r²SCAN gives a Ga-for-Zn substitution (site 1 of 5) in CuZn₁₅ (#187) (sublattice concentration 1/45) (remark: doubtful) a density of states within about 0.4 eV of the Fermi level of 0.179 states/eV per atom.